Calculated properties

With r²SCAN+SOC, we obtain for the Ga_Al defect (next to 6 Al and 6 Zn) in Al3Zn2 in P-3m1 (on 1 of 21 sublattice sites) an electronic DOS in a window of about ±0.4 eV centered on the Fermi energy of 0.328 states/eV per atom.

With rev-vdW-DF2, we obtain for the Vac_Zr (q = 0) defect (next to 6 S) in S5Se5Sn3Zr2 in P3m1 (45-atom host supercell, chemical potentials taken from the elemental phases) (remark: doubtful: it includes the strain energy of another functional's geometry) a ΔEf of 8.18 eV.

With GGA-PBEsol, we obtain for the O_i (q = 0) defect in O9RuSr3Zr2 in P4/mmm (simulation box of 30 atoms) an electronic DOS in a window of about ±0.4 eV centered on the Fermi energy of 0.258 states/eV per atom, an electron spin polarization in an energy window around EF of -8.37 %, a total spin moment ms of the cell of 5.742 μ_B and a maximum site-projected spin moment of 1.107 μ_B.

With HISS, we obtain for GaLaRh in P4/nmm an electronic DOS in a window of about ±0.4 eV centered on the Fermi energy of 0.554 states/eV per atom.